Computed values

1. AgMg15 (#187): DFT-r2SCAN shear modulus of elasticity 24.2 GPa, elastic modulus 61.0 GPa, Poisson ratio 0.26, mass density 2.24 g/cm3, bulk modulus B 42.2 GPa, universal anisotropy index A^U 0.04
2. RbC2N3 (#14): DFT-r2SCAN energy spacing of the two uppermost valence bands 0.00 eV
3. Pb3CaS4 (#65): r2SCAN+rVV10 calculated Eg^dir (with SOC) 0.22 eV
4. K2Pd3As (R-3m): DFT-r2SCAN intensity reflection coefficient at 450 nm 42 %, intensity reflection coefficient at 550 nm 41 %, intensity reflection coefficient at 633 nm 39 %, intensity reflection coefficient at 650 nm 40 %
5. BPSe4 (I-4): DFT-r2SCAN Pugh's ductility index (B/G) 1.40, longitudinal sound velocity 3.83 km/s, transverse acoustic velocity 2.32 km/s, average elastic wave velocity vm 2.56 km/s, θD 267 K, minimum lattice thermal conductivity κ_min 0.58 W m-1 K-1
6. Y3Rh4In4 (Immm): DFT-r2SCAN electron occupation of the 4d subshell per yttrium atom 1.9, DOS-weighted average of E − EF over occupied Y 4d states -2.44 eV, electron occupation of the 4d subshell per rhodium atom 8.5, DOS-weighted average of E − EF over occupied Rh 4d states -2.25 eV, electron occupation of the 5s subshell per indium atom 1.1, DOS-weighted average of E − EF over occupied In 5s states -6.17 eV
7. AcPuO6H2 (#2): DFT-r2SCAN energy separation to the next valence band of the same spin 0.00 eV
8. Pt5As (#12): DFT-r2SCAN electron occupation of the 5d subshell per platinum atom 9.0, DOS-weighted average of E − EF over occupied Pt 5d states -3.31 eV, electron occupation of the 4s subshell per arsenic atom 1.6, DOS-weighted average of E − EF over occupied As 4s states -12.64 eV, electron occupation of the 4p subshell per arsenic atom 3.3, DOS-weighted average of E − EF over occupied As 4p states -6.12 eV
9. AlMo2V3 (#123): DFT-r2SCAN single-crystal elastic constant C11 348 GPa, single-crystal elastic constant C12 111 GPa, single-crystal elastic constant C13 108 GPa, single-crystal elastic constant C33 264 GPa, single-crystal elastic constant C44 69.5 GPa, single-crystal elastic constant C66 88.0 GPa
10. PdFeAs (#11): DFT-r2SCAN single-crystal elastic constant C46 -2.1 GPa
11. Mo4SiB (P4/mcc): DFT-r2SCAN σ_abs/V for a small spherical nanoparticle in water at λ = 400–700 nm 11 μm²/μm³, σ_abs/V for a small spherical nanoparticle in water at λ = 700–1350 nm 4.3 μm²/μm³
12. InTlGe2Cl8 (#2): r2SCAN+rVV10 electron occupation of the 6s subshell per thallium atom 1.9, occupied Tl 6s band centre relative to the VBM -3.08 eV, electron occupation of the 6p subshell per thallium atom 0.8, electron occupation of the 5s subshell per indium atom 0.9, occupied In 5s band centre relative to the VBM -6.53 eV, electron occupation of the 5p subshell per indium atom 1.4
13. Zr5SbP2 (#140): DFT-r2SCAN intensity reflection coefficient at 450 nm 43 %, intensity reflection coefficient at 550 nm 49 %, intensity reflection coefficient at 633 nm 54 %, intensity reflection coefficient at 650 nm 55 %
14. Zn3IrLa2 (#8): DFT-r2SCAN formation energy -0.5 eV/atom
15. C11H17N3O3 (Pc): r2SCAN+rVV10 single-crystal elastic constant C44 10.9 GPa, single-crystal elastic constant C55 8.4 GPa, single-crystal elastic constant C66 7.0 GPa, single-crystal elastic constant C15 0.0 GPa, single-crystal elastic constant C25 -4.1 GPa, single-crystal elastic constant C35 -6.0 GPa
16. IrSc2Ge3 (#8): DFT-r2SCAN Fermi-level DOS including spin-orbit effects 0.50 per eV per atom